We ran r²SCAN on intergranular diffusion of B along the Σ5 (310)[001] symmetrical tilt boundary in fcc Cu (remark: this method missed its lab check) and found that its activation energy for diffusion along [001] (including any defect formation energy) is 1.07 eV, its activation energy for diffusion along [1-30] (including any defect formation energy) is 1.55 eV, its change in diffusion activation energy from bulk to boundary (direction of lowest activation energy) is 0.11 eV and its activation energy in the easiest direction minus the bulk value, plus the segregation energy is -1.54 eV.

When grain-boundary diffusion of C in the fcc Ir Σ5 (001) twist boundary is calculated with RPBE (remark: the same calculation in r2SCAN missed its lab check), the activation energy for diffusion along [310] (including any defect formation energy) is 1.12 eV, the activation energy for diffusion along [-130] (including any defect formation energy) is 1.12 eV, the change in diffusion activation energy from bulk to boundary (direction of lowest activation energy) is -0.37 eV and the activation energy in the easiest direction minus the bulk value, plus the segregation energy is -1.40 eV.